crystal & symmetry & case & method & remark & result & expt. \\
\hline
ZnSnP₂O₈ & C2/m & - & MS1 & - & calculated bandgap 3.3 eV & - \\
intermetallic Ta₂Ru(001) surface & I4/mmm & 9.7 Å thick layer & hybrid DFT (HSE06) & - & D(E) averaged from about 0.2 eV below to about 0.2 eV above EF 1.122 states/eV per atom & - \\
lanthanum gold gallium silicide La₂Au₄GaSi₃ & P4̄m2 & - & DFT (r2SCAN) & - & D(E) averaged from about 0.4 eV below to about 0.4 eV above EF 0.347 states/eV per atom & - \\
cesium calcium cadmium iodide Cs₂CaCdI₆ & P3̄m1 & (101̄0) slab, 14.3 Å thick layer & r2SCAN+D4 & - & electron affinity 2.8 eV & - \\
Ta2Mo & I4/mmm & (110) surface, 4.5 Å film & hybrid DFT (HSE06) & - & calculated bandgap 0.0 eV & - \\
lutetium oxide LuO₂ & C2/m & (010) slab, 3.6 Å thick layer & r2SCAN+SOC & - & ionization potential 5.1 eV & - \\
B5N4As & Imm2 & Ge substituting for B (next to 3 N), 1 in 25 & SOGGA & doubtful: it includes the strain energy of another functional's geometry & substitutional energy 5.0 eV & - \\
barium strontium silicide BaSrSi & F4̄3m & (110) slab, 8.2 Å thick layer & DFT (LDA) & - & calculated bandgap 0.0 eV & - \\
K2MnGeF6 & R-3 & - & DFT (r2SCAN) & - & a-axis length 6.074 angstrom; lattice parameter c 14.55 angstrom & - \\
ordered Hg₀.₄Zn₀.₆Se₀.₆Te₀.₄(010) surface & Cm & 4.2 Å thick layer & DFT (PBEsol) & - & electron affinity 3.7 eV & - \\
Sc₆SeS₅(010) surface & C2/m & 11.0 Å thick layer & DFT (r2SCAN) & - & work function Φ 2.8 eV & - \\
InGa2AlO6 & C2/c & (001) surface, 10.4 Å film & r2SCAN+rVV10 & - & ionization potential 6.9 eV & - \\
indium gallium aluminum phosphide In₂GaAl₄P₇ & Imm2 & Cd(In), 1/4 substitution & DFT (PBEsol) & - & substitutional energy 1.0 eV & - \\
LaPtAuSi2 & - & (100) film, about 11 Å thick (on the ordered crystal's own axes), with Cu for the outermost Au & DFT (PBEsol) & - & calculated bandgap 0.0 eV & - \\
intermetallic Mg₂Au₃Ag₃ & Immm & - & optB88-vdW & doubtful: it includes the strain energy of another functional's geometry & ΔEf -0.3 eV atom⁻¹ & - \\
W2Se3Te & Pmm2 & neutral Se interstitial, 24-atom cell, from the pure elements & hybrid DFT (HSE06) & doubtful: it includes the strain energy of another functional's geometry & ΔEf 2.8 eV & - \\
lanthanum bismuth selenide La₃BiSe₂ & P3̄m1 & - & hybrid DFT (HSE06) & doubtful: it includes the strain energy of another functional's geometry & ΔEf -1.9 eV atom⁻¹ & - \\
A-type Tb₂O₃(0001) surface & - & 5.8 Å thick layer & PBEsol+SOC & - & calculated bandgap 0.0 eV & bulk Tb2O3 (Ia-3): band gap 3.8 eV \\
Y₂CN₂O₂ & P6₃/mmc & V(C)×, 42-site supercell, all Δμ = 0 relative to the elemental phases & DFT (r2SCAN) & - & ΔEf 3.7 eV & - \\
TiAl2 & P63/mmc & neutral Ti vacancy, 36-atom cell, Ti-rich & revTPSS & doubtful: it includes the strain energy of another functional's geometry & ΔEf 3.3 eV & - \\
Hg₃SeTe₂ & Imm2 & - & PET-OMAD-S (machine-learned potential) & - & volume per atom 33 A^3/atom & - \\
HfNb3C4 & Cmmm & Ti substituting for Nb (site 1 of 2), 1 in 12 & hybrid DFT (HSE06) & - & D(E) averaged from about 0.4 eV below to about 0.4 eV above EF 0.264 states/eV per atom & - \\
inverse spinel NiCo₂O₄ & Imma & Mn(Co) (6-fold site), 1/8 substitution & hybrid DFT (HSE06) & doubtful: the run may have ended in a false, metastable or unconverged electronic or spin state & D(E) averaged from about 0.4 eV below to about 0.4 eV above EF 0.103 states/eV per atom; spin polarization ratio near the Fermi energy 99.96 % & - \\
ZnAs2 & P21/c & (001) surface, 7.8 Å film & DFT (PBEsol) & - & electron affinity 4.0 eV & - \\